Calculated properties

When TlSe-type thallium indium telluride is calculated with PBEsol, the shear modulus (Hill average) is 15.86 GPa, the Young's modulus (Hill average) is 39.86 GPa, the elastic constant C11 is 41.34 GPa, the elastic constant C12 is 17.86 GPa, the elastic constant C13 is 17.05 GPa and the elastic constant C33 is 63.14 GPa.